Simulation summary

[DFT-r2SCAN] Mg2YFe2 (I4/mmm) (remark: without LO-TO splitting): highest zone-center phonon = 311 cm-1
[PBEsol+DMFT] NiAuS2 (R-3m): calculated band gap = 0.0 eV